Calculated properties

When Al5As4In2P3 in R3m (under biaxial strain of -1% in the (0001) plane) is calculated with hybrid DFT (HSE06), the calculated lowest direct bandgap is 1.950 eV.

When Cs2Mg2SnTe4 in C2/m is calculated with hybrid DFT (HSE06), the calculated lowest direct bandgap is 1.981 eV, the hole effective mass (harmonic mean over directions) is 0.757 m_0, the Hill shear modulus is 11.51 GPa, the modulus of elasticity (Hill average) is 28.84 GPa, the ν_VRH is 0.252 and the polycrystalline longitudinal elastic wave velocity vl is 2.776 km s⁻¹.